Relaxed structures from a DFT study of an O vacancy holding one H in amorphous Sn-Zn oxide (Sn:Zn = 1:1)

They can include metastable forms and reference structures, such as a clean host or a free molecule. Learned potentials proposed many of the starting structures, and made any amorphous part.

A periodic cell (HO92Sn31Zn31, charge +1), relaxed in r2SCAN:
155
Lattice="12.5243 0 0 0 12.5243 0 0 0 12.5243" pbc="T T T"
Sn 5.988 1.829 0.121
Zn 4.874 5.512 0.107
Zn 1.04 10.176 0.114
O 7.785 3.055 0.219
O 1.057 6.844 0.153
Sn 4.228 8.68 0.257
Zn 8.349 11.469 0.308
O 9.887 0.216 0.436
O 3.958 1.341 0.37
O 6.217 8.84 0.367
O 1.461 2.202 0.877
Zn 2.462 0.313 1.078
Sn 3.244 3.147 1.145
O 5.236 3.716 1.226
O 4.02 6.926 1.243
O 10.998 7.254 1.192
O 12.258 4.788 1.567
Zn 2.004 6.231 1.626
Zn 11.62 8.976 1.677
O 10.236 2.619 1.9
Sn 12.396 2.916 1.925
Sn 9.13 7.301 1.942
Zn 8.46 3.719 1.968
O 0.711 9.915 1.98
O 6.371 1.542 2.095
O 7.851 10.865 2.108
O 4.33 9.534 2.196
Zn 6.437 9.474 2.195
Sn 10.216 0.678 2.391
O 2.42 4.507 2.365
O 9.209 5.411 2.402
O 12.22 0.919 2.515
O 7.282 7.736 2.73
O 10.856 11.323 2.706
O 9.969 8.914 2.783
O 2.341 11.954 2.808
Zn 6.827 12.484 2.969
O 3.69 2.338 3.133
Zn 4.067 7.572 3.127
O 2.145 7.329 3.213
Sn 0.363 11.494 3.167
Sn 5.678 3.124 3.314
O 8.674 0.356 3.578
O 7.552 3.79 3.701
Sn 9.198 10.49 3.668
Sn 3.756 10.85 3.735
O 5.707 11.198 3.832
O 0.406 3.232 3.88
Sn 2.626 3.79 4.248
O 4.566 4.522 4.378
Zn 8.929 5.085 4.361
O 0.09 9.894 4.518
Zn 12.44 5.062 4.698
O 9.135 7.041 4.709
O 5.167 7.529 4.667
Sn 1.232 8.212 4.669
O 12.103 7.044 4.757
Sn 7.193 7.694 4.753
O 2.954 9.41 4.816
O 7.795 9.61 4.83
O 5.906 1.989 4.992
O 0.217 12.426 5.053
Zn 12.284 1.836 5.202
O 1.764 5.217 5.299
O 9.964 11.441 5.283
Zn 4.2 1.309 5.37
O 3.6 12.05 5.396
Zn 9.034 0.66 5.528
O 10.633 5.004 5.643
Zn 6.485 10.828 5.631
O 10.333 2.013 5.72
O 2.642 2.409 5.779
Zn 5.08 5.599 5.88
O 6.999 6.139 6.009
Sn 10.602 7.149 6.124
Sn 11.668 10.823 6.079
Zn 3.983 8.364 6.214
Zn 1.913 12.096 6.169
Zn 6.925 2.869 6.324
O 7.361 12.492 6.256
O 10.592 9.145 6.487
O 1.812 7.829 6.566
O 0.092 3.064 6.734
O 5.577 9.446 6.667
Sn 10.662 3.535 7.073
Zn 2.099 5.906 7.065
O 0.919 10.564 7.112
O 8.555 3.79 7.228
O 4 6.575 7.248
O 5.878 4.277 7.319
O 1.239 0.639 7.689
Sn 1.883 2.552 7.68
O 9.159 6.814 7.656
O 11.814 7.209 7.85
Sn 7.5 5.624 7.923
Zn 0.699 8.563 7.947
O 7.855 10.404 7.946
O 11.123 11.429 7.989
Zn 9.672 9.863 8.056
O 6.776 1.811 8.214
Sn 7.112 12.323 8.205
O 3.845 2.076 8.297
O 1.858 4.432 8.328
Sn 6.209 9.325 8.543
O 10.729 2.281 8.715
O 6.3 7.168 8.727
Zn 8.425 2.64 8.893
O 10.707 4.828 8.855
Sn 0.688 11.6 8.895
Sn 5.363 3.236 9.005
O 4.17 8.902 9.033
Zn 10.606 0.43 9.056
O 5.676 11.365 9.177
Sn 4.292 6.778 9.264
Sn 10.415 6.865 9.331
O 8.658 0.218 9.516
O 7.112 4.298 9.587
O 1.182 9.639 9.556
O 4.272 4.777 9.723
O 9.987 8.876 9.677
O 2.581 11.962 9.772
O 2.342 6.593 9.855
Zn 3.532 1.174 10.093
O 1.922 2.407 10.18
O 8.525 6.403 10.244
Sn 3.119 10.116 10.219
O 12.078 12.501 10.268
H 8.29 0.322 10.417
Sn 11.165 3.564 10.378
Sn 2.221 4.528 10.352
O 7.03 9.312 10.392
O 9.153 2.922 10.614
O 5.279 2.102 10.719
O 11.695 7.128 10.833
Zn 1.098 7.652 10.92
O 0.289 4.582 11.001
O 4.921 7.273 11.193
Zn 6.163 11.035 11.152
Sn 8.216 4.638 11.326
Zn 0.818 1.445 11.484
Sn 7.025 7.597 11.462
Sn 9.663 9.592 11.52
O 4.411 10.495 11.7
O 11.557 2.209 11.835
O 10.217 4.816 11.849
O 2.386 9.025 11.829
O 6.955 0.072 12.026
O 3.171 4.487 12.147
Zn 11.582 11.987 12.135
O 6.864 5.753 12.314
O 11.523 10 12.293
Zn 9.612 2.085 12.37
Sn 11.839 5.91 12.505
O 8.761 7.991 12.514
O 1.046 12.142 12.479

A periodic cell (HO92Sn31Zn31, charge +1), relaxed in HSE06:
155
Lattice="12.5243 0 0 0 12.5243 0 0 0 12.5243" pbc="T T T"
O 8.746 8.017 0.003
Sn 5.983 1.836 0.13
Zn 4.87 5.519 0.12
Zn 1.034 10.197 0.112
O 7.774 3.065 0.214
O 1.048 6.812 0.16
Sn 4.226 8.677 0.25
Zn 8.346 11.491 0.31
O 9.89 0.225 0.429
O 3.956 1.363 0.396
O 6.204 8.823 0.369
O 1.451 2.214 0.911
Zn 2.447 0.327 1.092
Sn 3.241 3.154 1.152
O 5.222 3.723 1.248
O 4.004 6.943 1.242
O 10.991 7.243 1.161
O 12.246 4.759 1.548
Zn 2.002 6.235 1.643
Zn 11.606 8.977 1.641
O 10.261 2.605 1.89
Sn 9.137 7.299 1.92
Sn 12.406 2.916 1.978
Zn 8.473 3.731 1.959
O 0.688 9.926 1.971
O 6.357 1.552 2.094
O 7.859 10.867 2.115
O 4.329 9.54 2.186
Zn 6.447 9.467 2.185
Sn 10.227 0.667 2.371
O 2.412 4.496 2.376
O 9.217 5.426 2.406
O 12.216 0.913 2.539
O 7.308 7.732 2.728
O 10.855 11.317 2.697
O 9.972 8.897 2.779
O 2.328 11.925 2.804
Zn 6.834 12.497 2.976
Zn 4.048 7.608 3.134
O 3.692 2.348 3.153
O 2.13 7.321 3.24
Sn 0.352 11.483 3.171
Sn 5.683 3.137 3.308
O 8.693 0.374 3.555
Sn 9.201 10.47 3.647
O 7.54 3.816 3.672
Sn 3.752 10.841 3.725
O 5.691 11.214 3.829
O 0.408 3.235 3.905
Sn 2.641 3.805 4.254
O 4.571 4.522 4.379
Zn 8.935 5.093 4.357
O 0.108 9.893 4.526
Zn 12.451 5.065 4.747
O 9.137 7.04 4.745
O 5.189 7.545 4.659
Sn 7.205 7.688 4.738
Sn 1.231 8.211 4.69
O 12.11 7.049 4.805
O 2.969 9.392 4.795
O 7.788 9.602 4.801
O 5.902 1.995 4.971
O 0.199 12.412 5.05
Zn 12.272 1.833 5.224
O 9.967 11.409 5.249
Zn 4.174 1.307 5.266
O 1.778 5.204 5.32
O 3.575 12.051 5.357
Zn 9.053 0.635 5.505
Zn 6.487 10.823 5.623
O 10.328 2.013 5.735
O 10.64 5.006 5.667
O 2.646 2.422 5.771
Zn 5.085 5.612 5.877
O 6.995 6.153 6.005
Sn 10.597 7.147 6.15
Sn 11.661 10.814 6.072
Zn 4.003 8.374 6.218
Zn 1.902 12.096 6.158
O 7.374 12.487 6.27
Zn 6.882 2.846 6.35
O 10.603 9.14 6.497
O 1.812 7.837 6.573
O 5.57 9.474 6.696
O 0.083 3.05 6.766
Sn 10.65 3.534 7.075
Zn 2.118 5.91 7.082
O 0.907 10.575 7.108
O 8.548 3.801 7.22
O 5.876 4.28 7.332
O 4.007 6.584 7.26
O 1.276 0.647 7.695
Sn 1.902 2.56 7.66
O 9.152 6.794 7.677
Sn 7.49 5.616 7.902
O 11.789 7.214 7.867
Zn 0.683 8.563 7.946
O 7.856 10.397 7.963
O 11.117 11.437 7.953
Zn 9.682 9.867 8.067
O 6.772 1.805 8.23
Sn 7.123 12.316 8.206
O 3.85 2.109 8.309
O 1.873 4.416 8.336
Sn 6.214 9.324 8.555
O 10.684 2.293 8.708
O 6.304 7.164 8.719
Zn 8.428 2.651 8.884
O 10.703 4.828 8.854
Sn 0.719 11.602 8.881
Zn 10.627 0.435 9.033
Sn 5.371 3.246 9.023
O 4.184 8.893 9.055
O 5.695 11.367 9.175
Sn 4.307 6.772 9.273
Sn 10.402 6.859 9.346
O 8.666 0.213 9.498
O 1.196 9.651 9.539
O 7.117 4.323 9.578
O 4.279 4.779 9.729
O 9.986 8.868 9.691
O 2.602 11.938 9.759
O 2.362 6.572 9.858
Zn 3.534 1.175 10.071
O 1.947 2.409 10.21
Sn 3.113 10.095 10.217
O 12.089 12.469 10.23
O 8.537 6.418 10.289
H 8.308 0.324 10.396
Sn 11.15 3.573 10.364
Sn 2.228 4.512 10.355
O 7.019 9.299 10.4
O 9.137 2.943 10.613
O 5.288 2.119 10.735
O 11.701 7.091 10.824
Zn 1.113 7.611 10.935
O 0.29 4.561 10.986
Zn 6.143 11.045 11.146
O 4.929 7.27 11.194
Sn 8.213 4.644 11.319
Zn 0.823 1.474 11.501
Sn 7.026 7.596 11.471
Sn 9.647 9.597 11.514
O 4.4 10.471 11.692
O 11.538 2.179 11.752
O 10.216 4.802 11.847
O 2.379 9.025 11.83
O 6.927 0.073 12.049
O 3.171 4.476 12.15
Zn 11.58 11.99 12.097
O 6.869 5.754 12.306
O 11.504 10.004 12.276
Zn 9.624 2.107 12.367
Sn 11.838 5.886 12.499
O 1.042 12.161 12.471
